First-principles data

According to r2SCAN+rVV10, tetrakis(ethylmethylamido)hafnium adsorbed on a full inhibitor layer of aniline (bound by aniline → C6H6N* + ½ H2; 2.0 per nm²), less one molecule per cell, on W(110) (clean surface) (1.48 nm² cell) has a shortest distance from the molecule's N to the surface's W of 2.31 Å, a shortest distance from the molecule's Hf to the surface's W of 3.05 Å, a height of the precursor's Hf above the undisturbed layer's top heavy atom of 0.5 Å and a net Bader charge of the adsorbed molecule of -0.28 e.